Computed values

We ran r²SCAN ΔSCF on r²SCAN+rVV10 geometries on a surface O atom (bonded to H and Si, and to Al of the adsorbate; 3.4 Å below the adsorbate-free surface's top heavy atom) beside intact adsorbed AlHMe2 on α-cristobalite SiO2(101) with OSiMe3 and OH coverages of 2.4 and 2.4 nm⁻² (coverage 0.61 per nm²) (remark: its lab check passed, but had no case like this; one of several forms of this termination) and found that its E_B(O 1s) (adsorbate-free surface E_vac = 0, calibrated to one experimental line) is 539.01 eV, its ΔBE(O 1s) vs. the substrate peak is 1.75 eV, its initial-state term of ΔE_B(O 1s) relative to the substrate line is 1.52 eV and its final-state contribution to the O 1s core-level shift relative to the substrate peak is 0.23 eV.